{"formula": "an adlayer of atomic N on Hf/N-terminated HfN(100)", "case": "1.03 nm² cell", "xc": "harmonic free energies on r2SCAN+rVV10//rev-vdW-DF2", "remark": "not checked against measurements; rough, and ignores reactions", "θeq(200 °C, 10 Pa N2) [per nm²]": 0.0, "θeq(300 °C, 10 Pa N2) [per nm²]": 0.0, "θeq(400 °C, 10 Pa N2) [per nm²]": 0.0}
{"formula": "layer of O adatoms on the (111) surface of Ni", "case": "slab area 0.85 × 10⁻¹⁴ cm² per cell", "xc": "harmonic free energies on rev-vdW-DF2", "remark": "not checked against measurements; rough, and ignores reactions; a lower bound, as no denser layer was counted", "θeq(200 °C, 10 Pa O2) [per nm²]": 11.8, "θeq(300 °C, 10 Pa O2) [per nm²]": 11.8}
{"formula": "overlayer of atomic bromine on the Sc/Si-terminated (010) surface of ScSi (lattice parameters c < a < b)", "case": "slab area 1.16 × 10⁻¹⁴ cm² per cell", "xc": "harmonic free energies on r2SCAN+rVV10//rev-vdW-DF2", "remark": "not checked against measurements; rough, and ignores reactions", "θeq(200 °C, 10 Pa Br2) [per nm²]": 6.9, "θeq(300 °C, 10 Pa Br2) [per nm²]": 6.9, "θeq(400 °C, 10 Pa Br2) [per nm²]": 6.9}
{"formula": "NH3/Mo(111)", "case": "slab area 1.2 × 10⁻¹⁴ cm² per cell", "xc": "harmonic free energies on RPBE//rev-vdW-DF2", "remark": "rough, and ignores reactions", "θeq(200 °C, 10 Pa NH3) [per nm²]": 0.0, "θeq(300 °C, 10 Pa NH3) [per nm²]": 0.0, "θeq(400 °C, 10 Pa NH3) [per nm²]": 0.0}
{"formula": "PF3/Rh(111)", "case": "slab area 1.01 × 10⁻¹⁴ cm² per cell", "xc": "harmonic free energies on rev-vdW-DF2", "remark": "rough, and ignores reactions", "θeq(200 °C, 10 Pa PF3) [per nm²]": 4.0, "θeq(300 °C, 10 Pa PF3) [per nm²]": 4.0, "θeq(400 °C, 10 Pa PF3) [per nm²]": 4.0}
{"formula": "layer of Zn adatoms on the (0001) surface of Co", "case": "slab area 0.85 × 10⁻¹⁴ cm² per cell", "xc": "harmonic free energies on RPBE//rev-vdW-DF2", "remark": "not checked against measurements; rough, and ignores reactions", "equilibrium coverage (200 °C, under 10 Pa of Zn) [per nm²]": 14.1, "equilibrium coverage (300 °C, under 10 Pa of Zn) [per nm²]": 0.0, "equilibrium coverage (400 °C, under 10 Pa of Zn) [per nm²]": 0.0}
{"formula": "NH3 adsorbate layer on the Al-terminated (110) surface of γ-TiAl", "case": "slab area 1.37 × 10⁻¹⁴ cm² per cell", "xc": "harmonic free energies on optB88-vdW//rev-vdW-DF2", "remark": "not checked against measurements; rough, and ignores reactions", "θeq(200 °C, 10 Pa NH3) [per nm²]": 0.0, "θeq(300 °C, 10 Pa NH3) [per nm²]": 0.0, "θeq(400 °C, 10 Pa NH3) [per nm²]": 0.0}
{"formula": "adsorbed layer of PF3 on Si-terminated Mo3Si(110)", "case": "slab area 1.35 × 10⁻¹⁴ cm² per cell", "xc": "harmonic free energies on RPBE//rev-vdW-DF2", "remark": "not checked against measurements; rough, and ignores reactions", "θeq(200 °C, 10 Pa PF3) [per nm²]": 0.0, "θeq(300 °C, 10 Pa PF3) [per nm²]": 0.0, "θeq(400 °C, 10 Pa PF3) [per nm²]": 0.0}
{"formula": "an adlayer of CO on Si/Ti-terminated C54-TiSi2(131) (axes a < b < c)", "case": "1.11 nm² cell", "xc": "harmonic free energies on rev-vdW-DF2", "remark": "not checked against measurements; rough, and ignores reactions", "θeq(200 °C, 10 Pa CO) [per nm²]": 7.2, "θeq(300 °C, 10 Pa CO) [per nm²]": 0.9, "θeq(400 °C, 10 Pa CO) [per nm²]": 0.9}
{"formula": "CO adlayer on the Ni/Si-terminated NiSi(010) surface (b < a < c)", "case": "slab area 1.16 × 10⁻¹⁴ cm² per cell", "xc": "harmonic free energies on RPBE//rev-vdW-DF2", "remark": "not checked against measurements; rough, and ignores reactions", "θeq(200 °C, 10 Pa CO) [per nm²]": 0.0, "θeq(300 °C, 10 Pa CO) [per nm²]": 0.0, "θeq(400 °C, 10 Pa CO) [per nm²]": 0.0}
{"formula": "adsorbed layer of NH3 on Al-terminated Al3Ta(110)", "case": "slab area 1.4 × 10⁻¹⁴ cm² per cell", "xc": "harmonic free energies on r2SCAN+rVV10//rev-vdW-DF2", "remark": "not checked against measurements; rough, and ignores reactions", "θeq(200 °C, 10 Pa NH3) [per nm²]": 0.0, "θeq(300 °C, 10 Pa NH3) [per nm²]": 0.0, "θeq(400 °C, 10 Pa NH3) [per nm²]": 0.0}
{"formula": "layer of N adatoms on the (0001) surface of Ru", "case": "slab area 1.02 × 10⁻¹⁴ cm² per cell", "xc": "harmonic free energies on RPBE//rev-vdW-DF2", "remark": "rough, and ignores reactions", "θeq(200 °C, 10 Pa N2) [per nm²]": 1.0, "θeq(300 °C, 10 Pa N2) [per nm²]": 1.0, "θeq(400 °C, 10 Pa N2) [per nm²]": 0.0}
{"formula": "O* adlayer on a tetragonal MoSi2(110) slab (Mo/Si termination)", "case": "slab area 1.25 × 10⁻¹⁴ cm² per cell", "xc": "harmonic free energies on optB88-vdW//rev-vdW-DF2", "remark": "not checked against measurements; rough, and ignores reactions; a lower bound, as no denser layer was counted", "θeq(200 °C, 10 Pa O2) [per nm²]": 16.8, "θeq(300 °C, 10 Pa O2) [per nm²]": 16.8, "θeq(400 °C, 10 Pa O2) [per nm²]": 16.8}
{"formula": "atomic H adlayer on the Si-terminated ZrSi2(021) surface (c < a < b)", "case": "slab area 0.92 × 10⁻¹⁴ cm² per cell", "xc": "harmonic free energies on optB88-vdW//rev-vdW-DF2", "remark": "not checked against measurements; rough, and ignores reactions", "θeq(200 °C, 10 Pa H2) [per nm²]": 1.1, "θeq(300 °C, 10 Pa H2) [per nm²]": 0.0, "θeq(400 °C, 10 Pa H2) [per nm²]": 0.0}
{"formula": "an adlayer of NH3 on Si-terminated PtSi(011) (axes b < a < c)", "case": "1.58 nm² cell", "xc": "harmonic free energies on optB88-vdW//rev-vdW-DF2", "remark": "not checked against measurements; rough, and ignores reactions", "θeq(200 °C, 10 Pa NH3) [per nm²]": 0.0, "θeq(300 °C, 10 Pa NH3) [per nm²]": 0.0, "θeq(400 °C, 10 Pa NH3) [per nm²]": 0.0}
{"formula": "an adlayer of atomic H on Si-terminated HfSi(210) (axes b < c < a)", "case": "1.07 nm² cell", "xc": "harmonic free energies on r2SCAN+rVV10//rev-vdW-DF2", "remark": "not checked against measurements; rough, and ignores reactions", "θeq(200 °C, 10 Pa H2) [per nm²]": 0.0, "θeq(300 °C, 10 Pa H2) [per nm²]": 0.0, "θeq(400 °C, 10 Pa H2) [per nm²]": 0.0}
{"formula": "NH3/Pt(111)", "case": "slab area 1.29 × 10⁻¹⁴ cm² per cell", "xc": "harmonic free energies on RPBE//rev-vdW-DF2", "remark": "rough, and ignores reactions", "θeq(200 °C, 10 Pa NH3) [per nm²]": 0.0, "θeq(300 °C, 10 Pa NH3) [per nm²]": 0.0, "θeq(400 °C, 10 Pa NH3) [per nm²]": 0.0}
{"formula": "adsorbed NH3 on the Al/Ni-terminated (110) surface of NiAl", "case": "slab area 0.94 × 10⁻¹⁴ cm² per cell", "xc": "harmonic free energies on r2SCAN+rVV10//rev-vdW-DF2", "remark": "not checked against measurements; rough, and ignores reactions", "θeq(200 °C, 10 Pa NH3) [per nm²]": 0.0, "θeq(300 °C, 10 Pa NH3) [per nm²]": 0.0, "θeq(400 °C, 10 Pa NH3) [per nm²]": 0.0}
{"formula": "an adlayer of NH3 on Ni-terminated δ-Ni2Si(100) (axes b < a < c)", "case": "1.05 nm² cell", "xc": "harmonic free energies on r2SCAN+rVV10//rev-vdW-DF2", "remark": "not checked against measurements; rough, and ignores reactions", "θeq(200 °C, 10 Pa NH3) [per nm²]": 1.9, "θeq(300 °C, 10 Pa NH3) [per nm²]": 1.0, "θeq(400 °C, 10 Pa NH3) [per nm²]": 0.0}
{"formula": "atomic I adlayer on Co/Si-terminated CoSi2(110)", "case": "slab area 1.21 × 10⁻¹⁴ cm² per cell", "xc": "harmonic free energies on rev-vdW-DF2", "remark": "not checked against measurements; rough, and ignores reactions; a lower bound, as no denser layer was counted", "θeq(200 °C, 10 Pa I2) [per nm²]": 7.4, "θeq(300 °C, 10 Pa I2) [per nm²]": 7.4}
{"formula": "atomic Cl adlayer on Al/Ru-terminated RuAl(110)", "case": "slab area 1.01 × 10⁻¹⁴ cm² per cell", "xc": "harmonic free energies on r2SCAN+rVV10//rev-vdW-DF2", "remark": "not checked against measurements; rough, and ignores reactions", "θeq(200 °C, 10 Pa Cl2) [per nm²]": 9.9, "θeq(300 °C, 10 Pa Cl2) [per nm²]": 9.9, "θeq(400 °C, 10 Pa Cl2) [per nm²]": 9.9}
{"formula": "adsorbed NH3 on the N/Ti-terminated (100) surface of TiN", "case": "slab area 1.07 × 10⁻¹⁴ cm² per cell", "xc": "harmonic free energies on RPBE//rev-vdW-DF2", "remark": "not checked against measurements; rough, and ignores reactions", "θeq(200 °C, 10 Pa NH3) [per nm²]": 0.0, "θeq(300 °C, 10 Pa NH3) [per nm²]": 0.0, "θeq(400 °C, 10 Pa NH3) [per nm²]": 0.0}
{"formula": "Si-terminated NiSi2(111) with an adlayer of I atoms", "case": "slab area 1.15 × 10⁻¹⁴ cm² per cell", "xc": "harmonic free energies on rev-vdW-DF2", "remark": "not checked against measurements; rough, and ignores reactions; a lower bound, as no denser layer was counted", "θeq(200 °C, 10 Pa I2) [per nm²]": 7.8, "θeq(300 °C, 10 Pa I2) [per nm²]": 7.8}
{"formula": "NH3/W(110)", "case": "slab area 1.14 × 10⁻¹⁴ cm² per cell", "xc": "harmonic free energies on rev-vdW-DF2", "remark": "rough, and ignores reactions", "θeq(200 °C, 10 Pa NH3) [per nm²]": 0.9, "θeq(300 °C, 10 Pa NH3) [per nm²]": 0.0, "θeq(400 °C, 10 Pa NH3) [per nm²]": 0.0}
{"formula": "adsorbed layer of PF3 on Si-terminated Mo5Si3(110)", "case": "slab area 1.01 × 10⁻¹⁴ cm² per cell", "xc": "harmonic free energies on r2SCAN+rVV10//rev-vdW-DF2", "remark": "not checked against measurements; rough, and ignores reactions", "θeq(200 °C, 10 Pa PF3) [per nm²]": 3.0, "θeq(300 °C, 10 Pa PF3) [per nm²]": 0.0, "θeq(400 °C, 10 Pa PF3) [per nm²]": 0.0}
{"formula": "PF3-covered Si-terminated MnP-type RhSi(011) (cell setting b < a < c)", "case": "slab area 1.58 × 10⁻¹⁴ cm² per cell", "xc": "harmonic free energies on r2SCAN+rVV10//rev-vdW-DF2", "remark": "not checked against measurements; rough, and ignores reactions", "θeq(200 °C, 10 Pa PF3) [per nm²]": 2.5, "θeq(300 °C, 10 Pa PF3) [per nm²]": 0.0, "θeq(400 °C, 10 Pa PF3) [per nm²]": 0.0}
{"formula": "layer of adsorbed NH3 on the Si-terminated IrSi(011) slab (axes labelled so that b < a < c)", "case": "slab area 1.57 × 10⁻¹⁴ cm² per cell", "xc": "harmonic free energies on RPBE//rev-vdW-DF2", "remark": "not checked against measurements; rough, and ignores reactions", "θeq(200 °C, 10 Pa NH3) [per nm²]": 0.0, "θeq(300 °C, 10 Pa NH3) [per nm²]": 0.0, "θeq(400 °C, 10 Pa NH3) [per nm²]": 0.0}